First-principles data

Crystal	Space group	Case	Method	Remark	Change in rigid work of separation per Ru atom relative to the pure crystal [eV]	Critical stress σc for rigid cleavage, estimated at the r²SCAN peak-stress opening [GPa]	Peak traction change Δσ_max/σ_max,0 relative to the pure crystal (estimated at the r²SCAN peak opening) [%]
MoSi2	I4/mmm	cleavage through a sheet of Ru on Mo sites in the (001) plane, C11b structure, 2.44 Ru per nm² or 1 per 4 primitive cells of the plane, neutral cell, cut between atomic planes 1.33 Å apart, with Si outermost on both sides	PBEsol on rescaled r2SCAN geometries	not checked against measurements	-0.76	34.8	-3.0